{"compound": "PtSbAs(001) slab", "space_group": "P2_1/c, no. 14", "system": "t_film = 6.3 Å", "method": "PBEsol", "work function [eV]": 4.90}
{"compound": "NiAu", "system": "(001)-oriented film, t ≈ 14 Å, outermost Au atoms replaced with Cu", "method": "r2SCAN", "net spin moment [Bohr magnetons per atom]": 0.28}
{"compound": "Co3CuAl4", "space_group": "P4/mmm", "system": "Ge substituting for Al (13-fold site), 1 in 16", "method": "PBEsol", "remark": "doubtful", "M_tot per cell [μ_B]": 0.277}
{"compound": "La2Pt2Mg", "space_group": "P4/mbm, no. 127", "method": "r2SCAN", "reflectivity R(λ = 589 nm) [%]": 48.57, "refractive index at a wavelength of 589 nm": 2.127, "imaginary part of the refractive index at 589 nm": 2.601, "refractive index at a wavelength of 193 nm": 1.163, "imaginary part of the refractive index at 193 nm": 2.104}